Computed values

Task: estimate the RPBE on r²SCAN+rVV10 geometries result for isolated Cs atom on defective free-standing ML GaS (one V_S, upper face) (remark: the same calculation in r2SCAN+rVV10 missed its lab check).
Answer: E_bind at the most favourable binding site, free-atom reference, positive when bound 1.88 eV, transition-state energy for penetration relative to the free atom 3.29 eV, energy of the most strongly bound site measured from the adatom state on the pristine sheet -0.94 eV and energy at the through-sheet saddle point with respect to an adatom on the defect-free sheet 4.23 eV

Q: What does r2SCAN give for the O-S pair (both atoms off-center substitutionals on Ir sites) in cubic Ir (No. 225) (108-atom host supercell) (remark: this method missed its lab check on indium's pairs in Cu and Ag; may include binding to the vacancies beside the guests; the two sharing one site, which wasn't tried, may be lower)?
A: The maximum binding energy among the configurations examined (attraction positive) is 0.960 eV.

Q: What does rev-vdW-DF2 on r²SCAN+rVV10 geometries give for one O atom on free-standing graphene with a hole left by removing the six carbons of one ring (remark: barely checked against measurements; a lower site may be missing)?
A: The E_ads at the preferred site (vs. isolated atom, > 0 if bound) is 7.74 eV, the energy relative to ½ O2, at its deepest site is -4.67 eV and the deepest-site energy with respect to the adsorbed atom on the undefected layer is -5.56 eV.

Task: estimate the RPBE-D3(0) on r²SCAN+rVV10 geometries result for one S atom on free-standing monolayer 1H-WS2 with two S vacancies, one in each face and as close as they can be (remark: barely checked against measurements).
Answer: E_ads at the preferred site (vs. isolated atom, > 0 if bound) 5.56 eV and deepest-site energy with respect to the adsorbed atom on the undefected layer -3.70 eV

Task: estimate the RPBE on rescaled r²SCAN geometries result for the substitutional Mn-Ti pair (both on Cu sites) in cubic Cu (No. 225) (108-atom host supercell) (remark: the same calculation in r2SCAN missed its lab check on indium's pairs in Cu and Ag).
Answer: maximum binding energy among the configurations examined (attraction positive) 0.044 eV

Task: estimate the RPBE-D3(0) on r²SCAN+rVV10 geometries result for a single P atom on suspended monolayer h-BN with a tetravacancy formed by removing one N and its three nearest neighbours, its 6 edge atoms substituted by O (remark: barely checked against measurements).
Answer: E_ads at the preferred site (vs. isolated atom, > 0 if bound) 0.14 eV and deepest-site energy with respect to the adsorbed atom on the undefected layer -0.01 eV

Q: What does rev-vdW-DF2 on r²SCAN+rVV10 geometries give for one Ta atom on free-standing pristine monolayer 1T-PtSe2 (remark: the same calculation in r2SCAN+rVV10 missed its lab check; may not be converged; at its deepest site the atom has taken the place of one Pt, which it pushed off)?
A: The E_bind at the most favourable binding site, free-atom reference, positive when bound is 7.39 eV.

Q: What does rev-vdW-DF2 on r²SCAN+rVV10 geometries give for Re adatom on free-standing O-doped 1H-MoSe2 monolayer (one upper-face Se replaced by O) (remark: the same calculation in r2SCAN+rVV10 missed its lab check)?
A: The E_bind at the most favourable binding site, free-atom reference, positive when bound is 3.54 eV, the transition-state energy for penetration relative to the free atom is -1.90 eV, the energy of the most strongly bound site measured from the adatom state on the pristine sheet is -2.14 eV and the energy at the through-sheet saddle point with respect to an adatom on the defect-free sheet is -0.50 eV.